Computed values

compound & space group & system & functional & result \\
\hline
BaAg2InSe4 & I-42m & (100) surface, 10.8 Å film & LDA & N(E) within ~0.2 eV of E$_{F}$ 0.535 states/eV per atom \\
BaAu5 & P6/mmm & (10-10) surface, 16.0 Å film & PBEsol & N(E) within ~0.2 eV of E$_{F}$ 0.387 states/eV per atom \\
(100)-oriented tetragonal NiFe surface & P4/nmm, #129 & 7.3 Å film & LDA & N(E) within ~0.2 eV of E$_{F}$ 1.317 states/eV per atom; spin polarization ratio near the Fermi energy -47.37 %; maximum spin magnetic moment on a single atom 2.727 Bohr magnetons \\
(11$\bar{2}$0)-oriented rhombohedral Y$_{4}$C$_{2}$Te surface & R$\bar{3}$m, #166 & 9.2 Å film & PBEsol & N(E) within ~0.2 eV of E$_{F}$ 0.541 states/eV per atom \\
(001)-oriented cubic Hf$_{4}$AuS$_{8}$ surface & F$\bar{4}$3m, #216 & 10.4 Å film & r2SCAN & N(E) within ~0.2 eV of E$_{F}$ 0.237 states/eV per atom \\
Fe5Ga & C2/m & - & r2SCAN+SOC & N(E) within ~0.2 eV of E$_{F}$ 0.478 states/eV per atom; maximum spin magnetic moment on a single atom 2.673 Bohr magnetons; magnitude of the largest atomic orbital magnetic moment 0.044 Bohr magnetons \\
(11$\bar{2}$0)-oriented hexagonal BaMgCu$_{2}$ surface & P6$_{3}$/mmc, #194 & 9.0 Å film & HSE12 & N(E) within ~0.2 eV of E$_{F}$ 0.398 states/eV per atom \\
(11$\bar{2}$0)-oriented trigonal RhCu$_{2}$Al$_{3}$ surface & P$\bar{3}$m1, #164 & 6.3 Å film & SOGGA & N(E) within ~0.2 eV of E$_{F}$ 0.392 states/eV per atom \\